First-principles data

reaction ZrF3(OH)(g) + e⁻ → ZrF3⁺(g) + OH⁻(g) + e⁻ / B2GP-PLYP-D3(BJ)//ωB97X-D3(BJ) (remark: not checked against measurements) / thermodynamic threshold energy at 0 K 11.76 eV
amorphous oxide of In and Ga in the atomic ratio 1:5, In atom (bonded to 5 O; 2.83 Å from the defect) at interstitial H (charge -1; as H on metal; nearest metals Ga at 1.7 Å, In at 2.3 Å, Ga at 2.5 Å, In at 2.8 Å and In at 3.1 Å) / LAK on r2SCAN geometries (remark: such values missed their lab check, which had only other elements; a learned potential made the glass; usually not the lowest form at this charge) / ¹¹⁵In quadrupolar coupling constant C_Q 315 MHz
CH3C(CH2)NH(ads) on NiSi(111) with Ni/Si termination / RPBE//rev-vdW-DF2 (remark: the same calculation in rev-vdW-DF2 missed its lab check) / formation energy referenced to gas-phase CH4, NH3 and H2 2.66 eV
AlH3(ads) on Cu(111) / rev-vdW-DF2 (remark: some starts fell apart, so it may be short-lived) / nearest surface Cu distance from adsorbate Al 2.47 angstrom / nearest surface Cu distance from adsorbate H 1.63 angstrom / longest aluminum-hydrogen bond length in the adsorbate 1.77 angstrom